DFT results

With rev-vdW-DF2, we obtain for the band of the rock of CH3 bonded to C (mixed with the N-C stretch of CH2 bonded to C and N; the 3rd highest in wavenumber of 4 such; 2 modes per cell) at the reacting site after the step O-H* + Hf(NEtMe)4 → O-Hf(NEtMe)3* + HNEtMe on amorphous SiO₂ with a surface OH density of 4.1 nm⁻² (A_cell = 1.5 nm²) (remark: such values missed their lab check in r2SCAN+rVV10; one small patch, and a learned potential made the glass; the product may have lower forms) a harmonic wavenumber (intensity-weighted mean) of 867 cm-1.